Compound	System	Functional	Remark	Core-level Cu 2p3/2 binding energy (from the Fermi level, calibrated to one measured line) [eV]	Core-level Cu 2p3/2 binding-energy shift (relative to the substrate's own line) [eV]
clean (111) surface of copper	surface Cu atom (bonded to 9 Cu, and to Ni of the adsorbate; level with the adsorbate-free surface's top heavy atom; one of 3 alike) beside the adsorbed product of the step Ni(CO)4 → Ni(CO)3* + CO*, adsorption density 1.14 nm⁻²	PBEsol ΔSCF on r²SCAN+rVV10 geometries	its lab check passed, but had no case like this; the product may have lower forms	932.63	-0.18